DFT results

With HSE06 + SOC, we obtain for Al0.3125Ga0.6875As0.5625P0.4375/In0.25Al0.75P on In0.25Al0.75P(110) a conduction-band edge of In0.25Al0.75P above that of Al0.3125Ga0.6875As0.5625P0.4375 of -0.363 eV, a valence-band edge of Al0.3125Ga0.6875As0.5625P0.4375 above that of In0.25Al0.75P of 0.546 eV, a theoretical band gap Eg of Al0.3125Ga0.6875As0.5625P0.4375 of 2.02 eV and a theoretical band gap Eg of In0.25Al0.75P of 2.21 eV.

With HSE06 + SOC, we obtain for a GaAsP (P content 12.5%)/AlGaAs (Al content 93.75%) heterostructure on GaAs(001) a conduction-band edge of Al0.9375Ga0.0625As above that of GaAs0.875P0.125 of 0.0530 eV, a valence-band edge of GaAs0.875P0.125 above that of Al0.9375Ga0.0625As of 0.514 eV, a theoretical band gap Eg of GaAs0.875P0.125 of 1.40 eV and a theoretical band gap Eg of Al0.9375Ga0.0625As of 1.97 eV.